orthorhombic CaPtH₄ in No. 71, (1 0 0) face, 11.6-Å-thick slab; HSE; E_vac − E_CBM 3.51 eV
tetragonal Cs₂NiCl₅ in No. 107, (1 0 0) face, 14.4-Å-thick slab; HSE; E_vac − E_CBM 5.60 eV
hexagonal CaO in No. 194, (101̄0) face, 10.3-Å-thick slab; r²SCAN; E_vac − E_CBM 1.09 eV [experiment: CaO (Fm-3m): electron affinity 0.8 eV (approximate)]
rhombohedral InGa₃AsSb₃ in No. 160, (112̄0) face, 10.8-Å-thick slab; HISS (remark: doubtful: this k-mesh is coarse for a metal); E_vac − E_CBM 3.90 eV
trigonal Al₂Si₂P₃Br₃ in No. 157, 2D form, thickness of 3 layers; LDA (remark: doubtful); E_vac − E_CBM 4.27 eV
Hf2TiSe6 in P-31m, sheet, 1 layer; r²SCAN+rVV10; E_vac − E_CBM 5.25 eV
In2GaAl2Sb5 in I-4m2, (100) surface, 4.5 Å film; r²SCAN; E_vac − E_CBM 3.93 eV
Ga₄BP₄Sb, (112̄0) thin film, thickness ≈ 8 Å, indices referred to the ordered cell, N substituted for the outermost P; WC; E_vac − E_CBM 4.14 eV
rhombohedral PtSSe in No. 166, 2D form, 1-layer; r²SCAN+D3(BJ) (remark: doubtful); E_vac − E_CBM 4.11 eV
monoclinic KNaRu₂O₆ in No. 15, (0 0 1) face, 3.4-Å-thick slab; GGA-PBEsol (remark: not the ground state; doubtful: the cells may be in different spin or electronic states, so their differences needn't come from the stated change); E_vac − E_CBM 3.54 eV
As in P-3m1, sheet, 2 layers; PBEsol+D3(BJ); E_vac − E_CBM 4.00 eV
hexagonal Na₃Sr₃Sb₂Bi in No. 189, (101̄0) face, 21.3-Å-thick slab; HSE; E_vac − E_CBM 2.16 eV